DFT results

crystal & space group & theory & remark & E − E(R3) [meV per atom] \\
\hline
hexagonal SiGe & P6$_{3}$/mmc & DFT-PBE & doubtful: it includes the strain energy of another functional's geometry & 319.0 \\
Ag3SBr & Fmm2 & PET-OMAD-S (machine-learned potential) & - & 10.13 \\